crystal & space group & method & remark & result \\
\hline
SrRu$_2$GeAs & I4mm & DFT-LDA & - & electronic DOS in a window of about ±0.4 eV centered on the Fermi energy 0.478 states/eV per atom \\
TiW3S6Te2 & P3m1 & r2SCAN+D3(BJ) & - & electronic DOS in a window of about ±0.4 eV centered on the Fermi energy 0.170 states/eV per atom \\
TiRhCoNi & Pmmm & DFT-LDA & - & electronic DOS in a window of about ±0.4 eV centered on the Fermi energy 1.084 states/eV per atom; spin polarization near the Fermi level -22.63 %; highest spin magnetic moment among all atomic sites 0.894 Bohr magnetons \\
Ta2NbN3 & P-62c & r2SCAN meta-GGA & - & electronic DOS in a window of about ±0.4 eV centered on the Fermi energy 0.100 states/eV per atom \\
Sc$_6$In$_2$CN & Fm$\bar{3}$m & DFT (PBEsol) & - & electronic DOS in a window of about ±0.4 eV centered on the Fermi energy 0.357 states/eV per atom; Hill shear modulus 89.12 GPa; modulus of elasticity (Hill average) 210.6 GPa; Γ-point frequency of the computational cell's topmost phonon branch 528.5 cm⁻¹; enthalpy of mixing ΔH$_{mix}$ from the Pm$\bar{3}$m end members Sc$_3$InN and Sc$_3$InC -8.752 meV/atom; Hill-averaged Poisson ratio 0.182 \\
CaHg$_2$ & C2/m & HSE06 hybrid DFT & doubtful & electronic DOS in a window of about ±0.4 eV centered on the Fermi energy 0.397 states/eV per atom \\
Ca$_4$Ag$_3$AuSb$_4$ & Imm2 & r2SCAN meta-GGA & - & electronic DOS in a window of about ±0.4 eV centered on the Fermi energy 0.082 states/eV per atom \\
Cu8Ge & I4/mmm & vdW-DF-cx & - & electronic DOS in a window of about ±0.4 eV centered on the Fermi energy 0.292 states/eV per atom \\